Simulation summary

a-InGaZnO4 cooled at a rate of 270 × 10¹² K/s, Ga atom (neighbours O at 1.79, 1.89 and 1.90 Å; nearest metal Ga at 2.98 Å; 1.7 Å from the defect) with the most spin in its sphere at an O vacancy (charge +1; the missing O was bonded to 1 In, 1 Ga and 2 Zn; nearest metals Ga at 1.7 Å, In at 2.4 Å, Zn at 2.4 Å, Zn at 2.9 Å and Zn at 3.4 Å) by LAK on r²SCAN geometries (remark: not checked against measurements; a learned potential made the glass; the structure isn't a minimum in HSE06; the isotropic part lacks core polarization; this form is never the stable one in HSE06) => a_iso for ⁶⁹Ga 1523 MHz, smallest-magnitude principal component of the ⁶⁹Ga HFC tensor 1454 MHz, intermediate-magnitude principal value of the ⁶⁹Ga hyperfine tensor 1460 MHz, largest-magnitude principal value of the ⁶⁹Ga hyperfine tensor 1655 MHz
amorphous 1:3:2 indium-gallium-zinc oxide, Ga atom (neighbours O at 1.82, 1.83 and 1.90 Å; H at 1.63 Å; nearest metal In at 3.04 Å; 1.63 Å from the defect) at an O vacancy holding one H (charge 0; as H on metal; the missing O was bonded to 2 In and 1 Ga; nearest metals In at 1.7 Å, In at 2.0 Å, Ga at 2.2 Å, Zn at 3.4 Å and Zn at 3.5 Å) by LAK on r²SCAN geometries (remark: not checked against measurements; a learned potential made the glass; the isotropic part lacks core polarization; this form is never the stable one in HSE06) => a_iso for ⁶⁹Ga 153 MHz, smallest-magnitude principal component of the ⁶⁹Ga HFC tensor 138 MHz, intermediate-magnitude principal value of the ⁶⁹Ga hyperfine tensor 139 MHz, largest-magnitude principal value of the ⁶⁹Ga hyperfine tensor 182 MHz
a-Ga2O3, Ga atom (neighbours O at 1.84, 1.90 and 1.94 Å; H at 1.69 Å; nearest metal Ga at 2.82 Å; 1.66 Å from the defect) at an O vacancy holding one H (charge 0; as H on metal; the missing O was bonded to 3 Ga; nearest metals Ga at 1.7 Å, Ga at 2.0 Å, Ga at 2.2 Å, Ga at 3.0 Å and Ga at 3.4 Å) by r²SCAN (remark: not checked against measurements; a learned potential made the glass; this method's Ga and In couplings were 30 to 70% too small in two measured radicals; the isotropic part lacks core polarization; this form is never the stable one in HSE06) => a_iso for ⁶⁹Ga 840 MHz, smallest-magnitude principal component of the ⁶⁹Ga HFC tensor 797 MHz, intermediate-magnitude principal value of the ⁶⁹Ga hyperfine tensor 809 MHz, largest-magnitude principal value of the ⁶⁹Ga hyperfine tensor 913 MHz
amorphous In-Ga oxide (In:Ga = 1:5), Ga atom (neighbours O at 1.88, 1.89, 1.89, 1.93 and 2.06 Å; nearest metal Ga at 2.97 Å; 4.84 Å from the defect) at an O vacancy (charge +1; the missing O was bonded to 3 Ga; nearest metals Ga at 1.8 Å, Ga at 2.2 Å, Ga at 2.4 Å, Ga at 3.4 Å and Ga at 3.5 Å) by r²SCAN (remark: not checked against measurements; a learned potential made the glass; this method's Ga and In couplings were 30 to 70% too small in two measured radicals; the isotropic part lacks core polarization; this form is never the stable one in HSE06) => a_iso for ⁶⁹Ga 18.5 MHz, smallest-magnitude principal component of the ⁶⁹Ga HFC tensor 16.7 MHz, intermediate-magnitude principal value of the ⁶⁹Ga hyperfine tensor 17.3 MHz, largest-magnitude principal value of the ⁶⁹Ga hyperfine tensor 21.5 MHz
amorphous In-Ga-Zn oxide (In:Ga:Zn = 1:2:1), Ga atom (neighbours O at 1.82, 1.87, 1.89 and 1.89 Å; nearest metal Zn at 2.79 Å; 3.69 Å from the defect) at interstitial H (charge 0; as H on metal; nearest metals Zn at 1.6 Å, Ga at 2.6 Å, Zn at 3.2 Å, Ga at 3.4 Å and In at 3.4 Å) by HSE06 on r²SCAN geometries (remark: a learned potential made the glass; the structure isn't a minimum in HSE06; this method's Ga and In couplings were 30 to 70% too small in two measured radicals; the isotropic part lacks core polarization; this form is never the stable one in HSE06) => a_iso for ⁶⁹Ga -33.2 MHz, smallest-magnitude principal component of the ⁶⁹Ga HFC tensor -30.2 MHz, intermediate-magnitude principal value of the ⁶⁹Ga hyperfine tensor -33.9 MHz, largest-magnitude principal value of the ⁶⁹Ga hyperfine tensor -35.5 MHz
gallium zinc oxide (amorphous, 5 Ga per 1 Zn), Ga atom (neighbours O at 1.84, 1.86, 1.86 and 1.86 Å; nearest metal Ga at 2.75 Å; 4.21 Å from the defect) at an O vacancy holding one H (charge 0; as H on metal; the missing O was bonded to 3 Ga; nearest metals Ga at 1.6 Å, Ga at 1.7 Å, Ga at 1.9 Å, Zn at 3.2 Å and Ga at 3.3 Å) by HSE06 on r²SCAN geometries (remark: not checked against measurements; a learned potential made the glass; this method's Ga and In couplings were 30 to 70% too small in two measured radicals; the isotropic part lacks core polarization; this form is never the stable one in HSE06) => a_iso for ⁶⁹Ga 62.6 MHz, smallest-magnitude principal component of the ⁶⁹Ga HFC tensor 60.4 MHz, intermediate-magnitude principal value of the ⁶⁹Ga hyperfine tensor 60.5 MHz, largest-magnitude principal value of the ⁶⁹Ga hyperfine tensor 67.0 MHz
amorphous Ga-Zn oxide (Ga:Zn = 1:1), Ga atom (neighbours O at 1.82, 1.91 and 1.99 Å; nearest metal Zn at 2.81 Å; 2.94 Å from the defect) with the most spin in its sphere at an O vacancy holding one H (charge 0; as H on metal; the missing O was bonded to 2 Ga and 1 Zn; nearest metals Ga at 1.8 Å, Zn at 2.0 Å, Ga at 2.9 Å, Zn at 3.0 Å and Zn at 3.1 Å) by HSE06 on r²SCAN geometries (remark: not checked against measurements; a learned potential made the glass; this method's Ga and In couplings were 30 to 70% too small in two measured radicals; the isotropic part lacks core polarization; this form is never the stable one in HSE06) => a_iso for ⁶⁹Ga 2378 MHz, smallest-magnitude principal component of the ⁶⁹Ga HFC tensor 2304 MHz, intermediate-magnitude principal value of the ⁶⁹Ga hyperfine tensor 2306 MHz, largest-magnitude principal value of the ⁶⁹Ga hyperfine tensor 2523 MHz
gallium zinc oxide (amorphous, 1 Ga per 5 Zn), Ga atom (neighbours O at 1.82, 1.84, 1.88 and 1.93 Å; nearest metal Zn at 3.03 Å; 4.77 Å from the defect) at an O vacancy (charge +1; the missing O was bonded to 2 Ga and 1 Zn; nearest metals Ga at 1.8 Å, Ga at 2.0 Å, Zn at 2.6 Å, Zn at 3.0 Å and Zn at 3.4 Å) by HSE06 on r²SCAN geometries (remark: not checked against measurements; a learned potential made the glass; this method's Ga and In couplings were 30 to 70% too small in two measured radicals; the isotropic part lacks core polarization; this form is never the stable one in HSE06) => a_iso for ⁶⁹Ga 56.9 MHz, smallest-magnitude principal component of the ⁶⁹Ga HFC tensor 53.4 MHz, intermediate-magnitude principal value of the ⁶⁹Ga hyperfine tensor 53.6 MHz, largest-magnitude principal value of the ⁶⁹Ga hyperfine tensor 63.6 MHz
amorphous In-Ga-Zn oxide (In:Ga:Zn = 1:4:1), Ga atom (neighbours O at 1.85, 1.85 and 1.89 Å; nearest metal Ga at 2.96 Å; 1.71 Å from the defect) with the most spin in its sphere at an O vacancy (charge +1; the missing O was bonded to 1 In and 2 Ga; nearest metals Ga at 1.7 Å, Ga at 2.2 Å, In at 2.5 Å, Ga at 3.1 Å and Ga at 3.4 Å) by LAK on r²SCAN geometries (remark: not checked against measurements; a learned potential made the glass; the isotropic part lacks core polarization; this form is never the stable one in HSE06) => a_iso for ⁶⁹Ga 2615 MHz, smallest-magnitude principal component of the ⁶⁹Ga HFC tensor 2537 MHz, intermediate-magnitude principal value of the ⁶⁹Ga hyperfine tensor 2539 MHz, largest-magnitude principal value of the ⁶⁹Ga hyperfine tensor 2768 MHz
amorphous 2:1:3 indium-gallium-zinc oxide, Ga atom (neighbours O at 1.85, 1.86 and 1.91 Å; nearest metal Zn at 3.07 Å; 1.67 Å from the defect) with the most spin in its sphere at an O vacancy (charge +1; the missing O was bonded to 1 Ga and 2 Zn; nearest metals Ga at 1.7 Å, Zn at 2.0 Å, Zn at 2.1 Å, Zn at 3.0 Å and Ga at 3.5 Å) by r²SCAN (remark: not checked against measurements; a learned potential made the glass; this method's Ga and In couplings were 30 to 70% too small in two measured radicals; the isotropic part lacks core polarization; this form is never the stable one in HSE06) => a_iso for ⁶⁹Ga 1983 MHz, smallest-magnitude principal component of the ⁶⁹Ga HFC tensor 1915 MHz, intermediate-magnitude principal value of the ⁶⁹Ga hyperfine tensor 1916 MHz, largest-magnitude principal value of the ⁶⁹Ga hyperfine tensor 2118 MHz
gallium zinc oxide (amorphous, 2 Ga per 1 Zn), Ga atom (neighbours O at 1.83, 1.85, 1.85 and 1.89 Å; nearest metal Ga at 3.13 Å; 4.19 Å from the defect) at an O vacancy (charge +1; the missing O was bonded to 3 Ga; nearest metals Ga at 1.8 Å, Ga at 1.8 Å, Ga at 2.6 Å, Ga at 3.5 Å and Ga at 3.5 Å) by LAK on r²SCAN geometries (remark: not checked against measurements; a learned potential made the glass; the isotropic part lacks core polarization; this form is never the stable one in HSE06) => a_iso for ⁶⁹Ga 27.0 MHz, smallest-magnitude principal component of the ⁶⁹Ga HFC tensor 25.3 MHz, intermediate-magnitude principal value of the ⁶⁹Ga hyperfine tensor 25.6 MHz, largest-magnitude principal value of the ⁶⁹Ga hyperfine tensor 30.1 MHz
amorphous 3:1:1 indium-gallium-zinc oxide, Ga atom (neighbours O at 1.83, 1.83 and 1.92 Å; nearest metal In at 3.05 Å; 1.63 Å from the defect) with the most spin in its sphere at an O vacancy (charge +1; the missing O was bonded to 2 In, 1 Ga and 1 Zn; nearest metals Ga at 1.6 Å, In at 2.2 Å, In at 2.3 Å, Zn at 2.6 Å and Ga at 3.2 Å) by LAK on r²SCAN geometries (remark: not checked against measurements; a learned potential made the glass; the structure isn't a minimum in HSE06; it may ionize in a larger cell; the isotropic part lacks core polarization; this form is never the stable one in HSE06) => a_iso for ⁶⁹Ga 2351 MHz, smallest-magnitude principal component of the ⁶⁹Ga HFC tensor 2280 MHz, intermediate-magnitude principal value of the ⁶⁹Ga hyperfine tensor 2283 MHz, largest-magnitude principal value of the ⁶⁹Ga hyperfine tensor 2490 MHz